Relaxed structures from a DFT study of interstitial Co at the 90° Shockley partial in Ge (Fd-3m)

They can include metastable forms and reference structures, such as a clean host or a free molecule. Learned potentials proposed many of the starting structures, and made any amorphous part.

The defect in the dipole's cell (CoGe576, charge -1), relaxed in r2SCAN:
577
Lattice="19.6782 -19.7375 0.0104 21.9969 19.7375 -0.0297 0 0 16.0607" pbc="T T T"
Ge 20.512 -16.857 0.014
Ge 22.792 -16.019 0.012
Ge 15.737 -13.577 0.006
Ge 22.7 -13.561 0.009
Ge 18.054 -12.743 0.01
Ge 24.978 -12.693 0.007
Ge 11.008 -10.314 0.008
Ge 18.023 -10.275 0.007
Ge 24.951 -10.251 0.005
Ge 20.344 -9.453 0.007
Ge 20.375 -6.991 0.009
Ge 27.272 -6.993 -0.001
Ge 15.73 -6.164 0.001
Ge 22.698 -6.165 0.006
Ge 29.58 -6.191 0.025
Ge 8.614 -6.148 0.005
Ge 36.341 -3.82 -0.003
Ge 15.832 -3.694 0.003
Ge 22.801 -3.704 0.009
Ge 29.617 -3.748 0.04
Ge 3.832 -2.878 0.019
Ge 18.203 -2.882 0.003
Ge 25.13 -2.879 0.002
Ge 18.518 -0.428 0.01
Ge 1.136 0.413 0.033
Ge 20.852 0.413 -0.01
Ge 35.539 2.8 -0.008
Ge 7.677 2.918 -0.007
Ge 21.142 2.867 0.003
Ge 14.355 3.02 0.017
Ge 23.487 3.696 -0.002
Ge 37.835 3.693 -0.003
Ge 16.657 3.766 0.003
Ge 30.66 6.033 -0.021
Ge 16.72 6.202 0.006
Ge 23.608 6.158 -0.005
Ge 19.027 7.004 -0.002
Ge 25.953 6.966 -0.008
Ge 25.983 9.437 -0.008
Ge 12.161 9.462 -0.012
Ge 19.049 9.451 0.002
Ge 14.457 10.267 0.02
Ge 21.352 10.279 -0.008
Ge 28.315 10.262 0.004
Ge 21.317 12.736 -0.008
Ge 28.289 12.739 -0.007
Ge 16.729 13.491 -0.006
Ge 23.622 13.561 -0.012
Ge 23.527 16.022 -0.012
Ge 18.906 16.828 -0.006
Ge 3.501 -0.414 0.081
Ge 7.953 0.449 0.071
Ge 14.43 12.702 0.053
Ge 31.935 -3.008 0.197
Ge 13.922 0.642 0.274
Ge 32.551 -0.72 0.865
Ge 11.603 0.65 1.304
Ge 34.859 -0.667 1.813
Ge 11.041 3.002 1.84
Ge 12.198 -6.089 1.939
Ge 12.233 -3.582 1.873
Ge 24.323 0.405 1.947
Ge 8.719 7.068 1.938
Ge 17.064 -16.858 2.021
Ge 19.353 -16.017 2.024
Ge 19.241 -13.559 2.015
Ge 26.129 -13.527 1.999
Ge 14.506 -12.806 2.011
Ge 21.542 -12.732 2.014
Ge 14.503 -10.307 2.005
Ge 21.507 -10.275 2.011
Ge 28.38 -10.249 1.985
Ge 16.841 -9.469 2.017
Ge 30.693 -9.495 2.007
Ge 9.84 -9.447 2.015
Ge 23.809 -9.439 2.013
Ge 30.688 -7.078 2.017
Ge 16.875 -6.988 2.021
Ge 23.836 -6.988 2.013
Ge 9.845 -6.935 2.006
Ge 19.219 -6.173 2.018
Ge 26.146 -6.169 2.007
Ge 5.035 -3.688 2.033
Ge 19.324 -3.705 2.022
Ge 26.235 -3.715 2.01
Ge 35.25 -3.062 2.036
Ge 21.671 -2.878 2.012
Ge 7.357 -2.828 2.041
Ge 14.676 -2.819 1.987
Ge 28.81 -0.455 1.97
Ge 21.955 -0.422 1.996
Ge 17.486 0.423 2.038
Ge 39.398 0.416 2.002
Ge 4.272 2.885 2.012
Ge 17.711 2.881 2.017
Ge 24.657 2.857 1.987
Ge 34.179 3.506 1.984
Ge 27.059 3.638 1.97
Ge 20.033 3.703 2.011
Ge 6.515 3.768 1.979
Ge 13.268 3.9 1.996
Ge 34.162 6.033 1.98
Ge 27.131 6.119 1.987
Ge 20.144 6.16 2.006
Ge 13.299 6.305 2.011
Ge 29.501 6.894 2.005
Ge 15.607 7.04 2.012
Ge 22.465 6.991 2.001
Ge 29.511 9.407 1.997
Ge 15.61 9.468 2.024
Ge 22.499 9.453 2.003
Ge 17.907 10.273 2.012
Ge 24.822 10.275 1.998
Ge 17.872 12.713 2.016
Ge 24.796 12.743 1.999
Ge 20.157 13.551 2.004
Ge 27.115 13.582 1.999
Ge 20.061 16.001 2
Ge 22.338 16.843 1.996
Ge 22.038 19.307 2.01
Ge 32.984 -6.306 2.122
Ge 28.548 -2.915 2.051
Ge 15.174 -0.387 2.084
Ge 4.676 0.433 2.088
Ge 31.707 2.755 2.065
Ge 32.977 -3.893 2.189
Ge 7.089 -0.356 2.196
Ge 31.098 0.353 2.455
Ge 11.739 -0.358 3.607
Ge 11.13 -2.767 3.908
Ge 35.823 0.35 3.867
Ge 27.669 0.375 3.948
Ge 9.888 3.854 3.863
Ge 9.875 6.277 3.923
Ge 20.531 -16.851 4.029
Ge 22.805 -16.01 4.03
Ge 15.735 -13.588 4.014
Ge 22.698 -13.559 4.022
Ge 18.054 -12.753 4.02
Ge 24.983 -12.727 4.016
Ge 11.008 -10.312 4.018
Ge 18.025 -10.286 4.019
Ge 24.944 -10.283 4.016
Ge 20.346 -9.461 4.019
Ge 27.235 -9.464 4
Ge 13.336 -9.435 4.003
Ge 20.378 -7 4.019
Ge 27.238 -7.037 4.013
Ge 13.351 -6.929 3.982
Ge 29.548 -6.305 4.019
Ge 22.698 -6.167 4.018
Ge 8.684 -6.06 4.024
Ge 15.712 -6.134 4.025
Ge 29.574 -3.9 4.035
Ge 15.785 -3.652 4.034
Ge 22.8 -3.71 4.015
Ge 8.671 -3.537 4.021
Ge 3.804 -2.887 4.031
Ge 18.178 -2.866 4.03
Ge 25.122 -2.885 4.012
Ge 3.487 -0.423 4.04
Ge 25.35 -0.428 3.987
Ge 38.218 -0.44 3.958
Ge 1.164 0.423 4.019
Ge 20.861 0.414 4.035
Ge 28.168 2.809 4.022
Ge 35.503 2.819 3.97
Ge 14.286 2.909 3.981
Ge 21.161 2.868 4.012
Ge 7.624 3.015 4.015
Ge 16.595 3.715 4.016
Ge 23.513 3.695 3.996
Ge 37.824 3.681 3.984
Ge 16.694 6.169 4.021
Ge 23.622 6.163 4.001
Ge 33.002 6.914 3.997
Ge 19.007 6.981 4.012
Ge 25.97 6.972 3.993
Ge 12.162 7.072 4.017
Ge 19.037 9.431 4.015
Ge 12.156 9.489 4.026
Ge 26.004 9.454 3.998
Ge 21.34 10.268 4.011
Ge 28.343 10.288 3.995
Ge 21.308 12.725 4.012
Ge 28.339 12.787 3.995
Ge 16.731 13.505 4.041
Ge 23.611 13.551 4.005
Ge 23.508 16.008 4.003
Ge 18.915 16.84 4.011
Ge 36.354 -3.795 4.068
Ge 18.491 -0.412 4.087
Ge 14.032 0.446 4.063
Ge 30.62 3.569 4.112
Ge 30.645 6.074 4.06
Ge 14.473 10.234 4.052
Ge 14.46 12.65 4.094
Ge 31.805 -3.003 4.192
Ge 8.053 0.627 4.301
Ge 31.225 -0.652 4.741
Ge 10.361 0.64 5.343
Ge 28.908 -0.646 5.774
Ge 10.922 2.982 5.872
Ge 17.044 -16.863 6.024
Ge 19.341 -16.028 6.03
Ge 19.234 -13.568 6.031
Ge 26.127 -13.51 6.039
Ge 14.56 -12.745 6.021
Ge 21.536 -12.742 6.031
Ge 14.531 -10.266 6.009
Ge 21.497 -10.285 6.03
Ge 28.388 -10.257 6.003
Ge 23.8 -9.458 6.023
Ge 30.688 -9.461 6.04
Ge 9.84 -9.447 6.027
Ge 16.863 -9.449 6.023
Ge 16.892 -6.98 6.021
Ge 23.818 -7.011 6.027
Ge 9.845 -6.942 6.027
Ge 19.233 -6.169 6.024
Ge 26.123 -6.206 6.02
Ge 12.193 -6.093 6.005
Ge 26.179 -3.77 6.024
Ge 5.019 -3.711 6.025
Ge 19.339 -3.707 6.023
Ge 12.22 -3.59 5.982
Ge 28.482 -3.026 6.014
Ge 21.685 -2.877 6.023
Ge 35.176 -2.927 6.039
Ge 7.321 -2.825 6.019
Ge 34.923 -0.455 5.966
Ge 21.977 -0.424 6.031
Ge 24.31 0.419 6.011
Ge 39.378 0.41 5.961
Ge 4.278 2.899 6.029
Ge 17.692 2.874 6.023
Ge 24.633 2.872 6.015
Ge 13.23 3.744 6
Ge 20.021 3.695 6.01
Ge 27.014 3.674 6.013
Ge 34.33 3.661 6.012
Ge 6.526 3.793 6.044
Ge 27.114 6.148 6.013
Ge 34.237 6.138 6.002
Ge 13.267 6.19 6.01
Ge 20.14 6.156 6.017
Ge 8.735 7.048 5.958
Ge 15.574 6.989 6.036
Ge 22.465 6.982 6.009
Ge 29.467 6.967 6.032
Ge 22.499 9.444 6.013
Ge 29.497 9.453 6.013
Ge 17.899 10.241 6.029
Ge 24.821 10.264 6.006
Ge 17.876 12.681 6.033
Ge 24.791 12.731 6.008
Ge 20.153 13.552 6.021
Ge 27.109 13.561 6.002
Ge 20.066 16.01 6.022
Ge 22.347 16.849 6.015
Ge 22.057 19.317 5.993
Ge 30.684 -7.041 6.05
Ge 32.982 -6.265 6.096
Ge 14.631 -2.816 6.067
Ge 6.809 -0.386 6.131
Ge 4.508 0.431 6.072
Ge 17.312 0.429 6.096
Ge 31.999 2.806 6.112
Ge 15.596 9.428 6.059
Ge 32.954 -3.843 6.155
Ge 14.889 -0.347 6.203
Ge 32.644 0.398 6.395
Ge 10.232 -0.391 7.621
Ge 10.853 -2.804 7.915
Ge 27.921 0.328 7.87
Ge 36.049 0.388 7.947
Ge 9.892 3.845 7.913
Ge 20.514 -16.856 8.046
Ge 22.793 -16.018 8.044
Ge 15.749 -13.562 8.036
Ge 22.7 -13.56 8.04
Ge 18.064 -12.735 8.039
Ge 24.978 -12.692 8.038
Ge 11.012 -10.298 8.036
Ge 18.028 -10.268 8.037
Ge 24.951 -10.25 8.035
Ge 13.349 -9.454 8.019
Ge 20.348 -9.45 8.037
Ge 27.253 -9.431 8.01
Ge 13.379 -6.967 7.996
Ge 20.376 -6.988 8.038
Ge 27.272 -6.991 8.028
Ge 15.734 -6.16 8.031
Ge 22.7 -6.165 8.035
Ge 8.615 -6.146 8.034
Ge 36.321 -3.792 8.028
Ge 8.531 -3.67 8.027
Ge 15.833 -3.691 8.032
Ge 22.799 -3.704 8.035
Ge 18.205 -2.88 8.032
Ge 25.129 -2.882 8.028
Ge 18.516 -0.428 8.038
Ge 25.5 -0.436 7.959
Ge 38.351 -0.434 7.996
Ge 20.85 0.413 8.018
Ge 28.202 2.798 7.991
Ge 35.565 2.835 8.014
Ge 7.677 2.918 8.027
Ge 21.129 2.867 8.019
Ge 14.355 3.019 8.048
Ge 23.467 3.699 8.007
Ge 37.86 3.709 8.01
Ge 16.657 3.763 8.035
Ge 30.653 6.082 8.013
Ge 16.721 6.199 8.041
Ge 23.604 6.161 8.02
Ge 9.868 6.267 7.968
Ge 33.004 6.936 8.007
Ge 12.165 7.043 8.013
Ge 19.028 7.001 8.03
Ge 25.947 6.973 8.017
Ge 19.051 9.447 8.036
Ge 25.981 9.443 8.018
Ge 12.16 9.466 8.024
Ge 21.353 10.279 8.024
Ge 28.312 10.27 8.018
Ge 21.319 12.736 8.026
Ge 28.289 12.744 8.016
Ge 16.721 13.51 8.025
Ge 23.624 13.562 8.02
Ge 23.529 16.022 8.022
Ge 18.896 16.835 8.023
Ge 29.581 -6.191 8.051
Ge 29.613 -3.747 8.06
Ge 3.834 -2.879 8.052
Ge 3.503 -0.414 8.117
Ge 1.139 0.415 8.072
Ge 7.955 0.449 8.104
Ge 30.628 3.576 8.058
Ge 14.457 10.269 8.063
Ge 14.428 12.706 8.105
Ge 31.922 -2.967 8.19
Ge 13.923 0.641 8.306
Ge 32.517 -0.615 8.665
Ge 11.605 0.65 9.336
Ge 34.797 -0.614 9.781
Ge 12.235 -3.58 9.904
Ge 11.043 3.002 9.873
Ge 19.239 -13.56 10.047
Ge 26.13 -13.524 10.03
Ge 14.528 -12.775 10.042
Ge 21.54 -12.735 10.045
Ge 14.517 -10.285 10.036
Ge 21.504 -10.278 10.042
Ge 28.381 -10.241 10.016
Ge 16.851 -9.455 10.048
Ge 30.693 -9.48 10.04
Ge 9.842 -9.441 10.046
Ge 23.805 -9.445 10.044
Ge 23.829 -6.996 10.043
Ge 9.846 -6.931 10.037
Ge 19.224 -6.168 10.048
Ge 26.136 -6.182 10.037
Ge 12.2 -6.086 9.97
Ge 26.214 -3.736 10.039
Ge 21.674 -2.877 10.043
Ge 14.678 -2.819 10.018
Ge 28.779 -0.515 9.991
Ge 21.959 -0.423 10.022
Ge 24.327 0.399 9.972
Ge 39.367 0.416 10.032
Ge 4.271 2.887 10.046
Ge 17.714 2.878 10.046
Ge 24.605 2.856 9.997
Ge 26.977 3.642 9.977
Ge 34.227 3.571 9.99
Ge 20.035 3.7 10.039
Ge 6.514 3.771 10.011
Ge 13.271 3.9 10.029
Ge 27.118 6.124 10.011
Ge 34.197 6.074 10
Ge 20.146 6.157 10.037
Ge 13.3 6.305 10.043
Ge 29.478 6.946 10.02
Ge 15.608 7.039 10.047
Ge 22.465 6.99 10.031
Ge 8.72 7.074 9.97
Ge 29.501 9.442 10.019
Ge 22.502 9.452 10.033
Ge 17.906 10.277 10.041
Ge 24.823 10.277 10.027
Ge 17.868 12.72 10.042
Ge 24.798 12.744 10.03
Ge 20.154 13.555 10.034
Ge 27.118 13.579 10.029
Ge 20.054 16.007 10.029
Ge 22.333 16.846 10.026
Ge 22.018 19.308 10.04
Ge 17.055 -16.855 10.051
Ge 19.347 -16.018 10.053
Ge 30.684 -7.058 10.052
Ge 16.881 -6.978 10.051
Ge 32.963 -6.24 10.15
Ge 5.037 -3.69 10.064
Ge 19.327 -3.702 10.052
Ge 28.522 -2.953 10.074
Ge 35.212 -3.009 10.053
Ge 7.359 -2.829 10.073
Ge 15.176 -0.387 10.115
Ge 4.677 0.434 10.122
Ge 17.489 0.421 10.07
Ge 31.804 2.823 10.074
Ge 15.61 9.468 10.062
Ge 32.929 -3.805 10.23
Ge 7.09 -0.356 10.229
Ge 31.052 0.353 10.286
Ge 11.741 -0.358 11.638
Ge 11.132 -2.767 11.939
Ge 35.735 0.357 11.9
Ge 9.889 3.857 11.893
Ge 15.732 -13.59 12.046
Ge 24.984 -12.723 12.048
Ge 24.947 -10.278 12.047
Ge 27.24 -9.451 12.032
Ge 13.34 -9.429 12.035
Ge 27.246 -7.021 12.046
Ge 13.354 -6.925 12.014
Ge 22.696 -6.17 12.05
Ge 22.8 -3.713 12.047
Ge 25.12 -2.887 12.045
Ge 25.361 -0.431 12.013
Ge 38.159 -0.437 11.98
Ge 1.153 0.423 12.046
Ge 27.683 0.366 11.981
Ge 28.067 2.82 12.007
Ge 35.484 2.83 12.003
Ge 14.292 2.908 12.012
Ge 21.156 2.867 12.044
Ge 7.625 3.017 12.045
Ge 16.603 3.711 12.048
Ge 23.501 3.692 12.028
Ge 37.809 3.676 12.014
Ge 30.402 3.752 11.968
Ge 23.619 6.16 12.032
Ge 9.875 6.281 11.953
Ge 33.028 6.922 12.025
Ge 19.009 6.98 12.042
Ge 25.965 6.975 12.022
Ge 12.162 7.077 12.047
Ge 19.039 9.431 12.042
Ge 26.003 9.456 12.028
Ge 21.342 10.267 12.041
Ge 28.342 10.292 12.033
Ge 21.308 12.725 12.041
Ge 28.339 12.788 12.03
Ge 23.611 13.551 12.035
Ge 23.506 16.009 12.032
Ge 18.901 16.849 12.035
Ge 20.52 -16.851 12.061
Ge 22.798 -16.009 12.062
Ge 22.697 -13.557 12.053
Ge 18.05 -12.755 12.052
Ge 11.013 -10.306 12.05
Ge 18.024 -10.287 12.05
Ge 20.345 -9.463 12.05
Ge 20.377 -7.001 12.05
Ge 29.556 -6.268 12.057
Ge 8.685 -6.061 12.057
Ge 15.715 -6.131 12.057
Ge 29.586 -3.855 12.077
Ge 36.338 -3.779 12.077
Ge 15.789 -3.65 12.065
Ge 8.672 -3.538 12.053
Ge 3.802 -2.889 12.061
Ge 18.182 -2.866 12.061
Ge 3.479 -0.424 12.069
Ge 18.497 -0.412 12.118
Ge 14.034 0.445 12.094
Ge 20.868 0.412 12.066
Co 31.229 1.712 12.069
Ge 16.698 6.165 12.051
Ge 30.64 6.182 12.075
Ge 12.154 9.496 12.056
Ge 14.464 10.258 12.075
Ge 14.442 12.683 12.114
Ge 16.72 13.519 12.057
Ge 31.774 -2.84 12.233
Ge 8.055 0.628 12.331
Ge 31.23 -0.472 12.978
Ge 10.363 0.641 13.373
Ge 28.893 -0.622 13.855
Ge 10.924 2.983 13.901
Ge 14.525 -10.279 14.04
Ge 28.389 -10.253 14.033
Ge 12.193 -6.094 14.038
Ge 12.221 -3.591 14.014
Ge 7.32 -2.825 14.048
Ge 34.932 -0.502 14.039
Ge 24.315 0.413 14.04
Ge 39.348 0.404 13.983
Ge 34.293 3.61 14.049
Ge 13.233 3.745 14.029
Ge 20.031 3.694 14.049
Ge 26.983 3.673 14.037
Ge 27.106 6.144 14.04
Ge 34.226 6.098 14.037
Ge 13.268 6.191 14.038
Ge 20.142 6.155 14.049
Ge 22.467 6.979 14.042
Ge 8.735 7.052 13.987
Ge 22.5 9.442 14.044
Ge 24.823 10.261 14.04
Ge 17.872 12.685 14.049
Ge 24.791 12.729 14.039
Ge 20.15 13.554 14.046
Ge 27.109 13.558 14.037
Ge 20.061 16.012 14.044
Ge 22.342 16.85 14.041
Ge 22.039 19.317 14.017
Ge 17.023 -16.867 14.06
Ge 19.325 -16.033 14.066
Ge 19.228 -13.572 14.063
Ge 26.127 -13.509 14.069
Ge 14.545 -12.762 14.052
Ge 21.532 -12.745 14.063
Ge 21.495 -10.288 14.061
Ge 9.84 -9.451 14.061
Ge 16.858 -9.455 14.054
Ge 23.798 -9.459 14.054
Ge 30.688 -9.452 14.07
Ge 16.89 -6.984 14.052
Ge 23.817 -7.012 14.058
Ge 30.684 -7.031 14.081
Ge 9.845 -6.944 14.061
Ge 19.231 -6.172 14.056
Ge 26.121 -6.203 14.054
Ge 32.971 -6.224 14.119
Ge 26.18 -3.769 14.06
Ge 5.018 -3.713 14.057
Ge 19.339 -3.709 14.056
Ge 28.478 -3.009 14.061
Ge 35.192 -2.953 14.077
Ge 21.685 -2.879 14.055
Ge 14.632 -2.816 14.098
Ge 21.982 -0.426 14.064
Ge 4.506 0.431 14.098
Ge 17.317 0.427 14.127
Ge 32.041 2.576 14.083
Ge 4.276 2.899 14.058
Ge 17.7 2.872 14.059
Ge 24.615 2.867 14.051
Ge 6.524 3.794 14.073
Ge 15.574 6.993 14.059
Ge 29.458 6.97 14.082
Ge 15.594 9.434 14.076
Ge 29.495 9.455 14.056
Ge 17.898 10.244 14.051
Ge 32.935 -3.792 14.163
Ge 6.808 -0.386 14.158
Ge 14.892 -0.348 14.234
Ge 32.722 0.296 14.723
Ge 10.231 -0.391 15.65
Ge 10.852 -2.804 15.945
Ge 27.903 0.35 15.917
Ge 9.891 3.844 15.941
Ge 13.344 -9.465 16.049
Ge 27.252 -9.432 16.042
Ge 13.377 -6.975 16.028
Ge 25.495 -0.433 16.004
Ge 38.364 -0.442 16.041
Ge 36.062 0.357 16.006
Ge 28.216 2.81 15.994
Ge 30.662 3.513 15.985
Ge 9.868 6.266 15.996
Ge 32.998 6.914 16.034
Ge 12.165 7.041 16.04
Ge 8.53 -3.671 16.057
